Computed values

At the DD-RSH-CAM level, a F_i center in ferroelectric orthorhombic zirconium oxide (remark: the guest may have taken a host atom's site; this charge state isn't settled) shows a dNN(F–Zr) at q = +2 of 2.19 Å.